Crystal & Space group & Method & Remark & Result \\
\hline
T′-Sm2CuO4 & I4/mmm & r²SCAN & 4f levels left out; 4f moments left out & band-gap shift per unit pressure 2.1 meV/GPa; computed volumetric deformation potential of the energy gap -0.33 eV; computed logarithmic volume derivative of the minimum direct bandgap -0.38 eV; normalized volume derivative of the magnetic moment, (V/M)(dM/dV) 0.15; hydrostatic bulk modulus 153 GPa \\
Ti2Nb2In & C2/m & r²SCAN & - & imaginary part of the interband dielectric function at 0.5 eV 67; imaginary part of the interband dielectric function at 0.75 eV 49; imaginary part of the interband dielectric function at 1 eV 45; imaginary part of the interband dielectric function at 1.25 eV 41; imaginary part of the interband dielectric function at 1.5 eV 33; imaginary part of the interband dielectric function at 2 eV 26 \\